First-principles data

α-cristobalite SiO2(101) slab bearing 4.9 single silanols (≡Si-OH) per square nanometer of surface, band of the symmetric Si-C stretch of CH3 bonded to Si (mixed with the symmetric Si-O stretch of O bonded to two Si; one mode per cell) at the reacting site before the step O-SiMe3* + Al2Me6 → O-Al2Me5* + SiMe4 (earlier: SiMe3(NMe2) binds at O-H and loses NMe2 as HNMe2), simulation cell of 1.6 nm² by r2SCAN+rVV10 (remark: such values missed their lab check in r2SCAN+rVV10; less sure, as it couples to atoms that were held) => harmonic frequency ω 600 cm⁻¹, vibrational wavenumber in the harmonic approximation with hydrogen exchanged for deuterium 545 cm⁻¹